DFT results

the reaction Ru(EtCp)(dmpd)* + O* → Ru(dmpd)* + cyclo[C(CH2CH3)CHCH(O)CHCH]* on Ru(10-11), dmpd: 2,4-dimethylpentadienyl
functional: r2SCAN+rVV10//rev-vdW-DF2
remark: the same calculation in rev-vdW-DF2 missed its lab check; only an estimate, as no saddle converged
activation energy relative to the separately adsorbed reactants: 1.48 eV

glassy Ga2O3, metal atom (of those within 4 Å) whose 1s level changes most at an O vacancy (charge +2)
functional: HSE06 on r2SCAN geometries
remark: such values missed their lab check; a learned potential made the glass; some sites aren't minima in HSE06; some sites include a lasting rearrangement of the glass
⁷¹Ga nuclear quadrupole coupling constant C_Q (mean absolute value, 39 sites with Ga in that position): 24.8 MHz
⁷¹Ga nuclear quadrupole coupling constant C_Q (smallest absolute value, 39 sites with Ga in that position): 9.9 MHz
absolute ⁷¹Ga C_Q (highest of 39 sites where that metal is Ga): 55.4 MHz
1σ dispersion of the absolute quadrupole coupling constant C_Q of gallium-71 over 39 sites occupied by gallium: 10.8 MHz
mean absolute value of the quadrupole coupling C_Q of ⁷¹Ga at the 24 sites bonded to 4 O atoms: 27.4 MHz
mean absolute value of the quadrupole coupling C_Q of ⁷¹Ga at the 14 sites bonded to 5 O atoms: 20.1 MHz

SnSSe on ZrSe2 with the Se plane at the interface (Se-Sn-S upward), AbC BcA stacking, sites lettered from the bottom, anions in capitals, strained to a common lattice
functional: HSE06 on r2SCAN+rVV10 geometries
remark: not checked against measurements
calculated bandgap: 1.0 eV

a free-standing (101) film of 6 cation layers cut from tetragonal (P42/nmc) ZrO2, indexed on a 3.6 × 3.6 × 5.2 Å cell, bare, doped with 1 Zn for Zr and 1 O vacancy per 45 Å² cell, dopants in the middle layers
functional: r2SCAN+rVV10
remark: not checked against measurements; the doped film is only metastable
average bond-vector distortion on doping, cation layer 1 from the surface, two-face average: 0.23 angstrom
average bond-vector distortion on doping, cation layer 2 from the surface, two-face average: 0.29 angstrom
average bond-vector distortion on doping, cation layer 3 from the surface, two-face average: 0.25 angstrom

diamond cubic Si [Fd-3m], Au on Si's site next to Ga on Si's site, charge +1, spin 1/2, about Cs symmetry, nucleus: Si with 3 Si at 2.34 to 2.36 Å and 1 Au at 2.42 Å, with the most spin
functional: DD-PBE0 on HSE06 geometries
Voronoi atomic spin population ρ: 0.193 electrons

germanium-I, substitutional Pt, at the measured lattice, charge -1, spin 1/2, about Cs symmetry, nucleus: Pt with 4 Ge at 2.37 to 2.39 Å, part of the defect and with the most spin
functional: DD-PBE0 on HSE06 geometries
remark: sensitive to the k-mesh
Voronoi atomic spin population ρ: 0.214 electrons

o-hafnium oxide [Pca21, #29], Zr-on-Hf substitution neighboring an Y-on-Hf substitution, charge 0, spin 1/2, about C1 symmetry, nucleus: Hf with 7 O at 2.03 to 2.25 Å, 2.25 Å from the atom with the most spin
functional: DD-PBE0 on HSE06 geometries
remark: the electron may be partly the host's own
Voronoi atomic spin population ρ: -0.005 electrons

IrSi (iridium monosilicide) [Pnma, #62], Sn solute, rich limits set by the pure elements or spontaneous vacancies, ignoring other compounds
functional: PBEsol on r2SCAN geometries
remark: not checked against measurements
Ir-rich equilibrium activation enthalpy of interstitial diffusion, with its most stable site as the zero of energy: 5.12 eV
Si-rich equilibrium activation enthalpy of interstitial diffusion, with its most stable site as the zero of energy: 4.31 eV

monolayer of ZrS2 atop a polar In2Te3 monolayer isostructural with α-In2Se3, 2×2 on √3×√3 cells, rotated by 30°, the polar layer strained to fit, the polar layer's dipole towards ZrS2, which lies on its fourfold side
functional: r2SCAN+rVV10
remark: not checked against measurements; rough, as the gap is nearly or fully closed
valence band discontinuity (Ev of ZrS2 minus Ev of the polar layer): -1.528 eV
valence band maximum of ZrS2 relative to the vacuum level below the polar layer: -7.173 eV
conduction band offset ΔEc (ZrS2 minus polar layer): -0.907 eV
ZrS2 CBM referenced to the vacuum level on the polar-layer side: -5.661 eV

the reaction CH3CHCHC(CH3)O* → CH3CCHC(CH3)O* + H* on Al/Ru-terminated RuAl(110)
functional: rev-vdW-DF2
remark: this method missed its lab check
activation energy (Ea) relative to the adsorbed reactant state: 0.58 eV
transition-state energy relative to the gas-phase reactant: -1.87 eV

sapphire (alumina), Si-on-Al substitution neighboring a Cl-on-O substitution, charge +1, spin 1/2, about C1 symmetry, nucleus: Cl with 3 Al at 2.12 to 2.23 Å and 1 Si at 2.38 Å, part of the defect, 2.38 Å from the atom with the most spin
functional: r2SCAN on HSE06 geometries
remark: this charge is never the stable one; the isotropic part lacks core polarization; in a test radical the isotropic part was over 25% off the all-electron value
³⁵Cl isotropic HFCC: 74.2 MHz
anisotropic ³⁵Cl hyperfine parameter b (A∥ = a + 2b): 10.3 MHz

(101)-oriented alpha-cristobalite SiO2 with 4.9 Q3 Si-OH surface sites per nm², band of the torsion of OH bonded to Si (mixed with the Hf-C stretch of CH3 bonded to Hf; one mode per cell) at the reacting site after the step O-H* + HfCp2Me2 → O-Hf(C5H5)2Me* + CH4, 1.6 nm² cell
functional: r2SCAN+rVV10
remark: such values missed their lab check in r2SCAN+rVV10; the product may have lower forms
harmonic wavenumber: 457 1/cm
harmonic wavenumber after deuteration (H → D): 345 1/cm